r2SCAN+rVV10 predicts that a lone gallium adatom on monolayer MoS2 (remark: the program warned about an electronic state) has a distance to the closest S atom at the transition state for the easiest surface hop of 2.75 Å, a perpendicular height at the transition state for the most favourable hop, referenced to the clean surface's highest atom of 2.10 Å, a QTAIM (Bader) charge at the saddle point of the lowest-barrier hop of 0.59 e and an absolute Hirshfeld spin moment of the adatom at the saddle point of the easiest hop of 0.20 Bohr magnetons.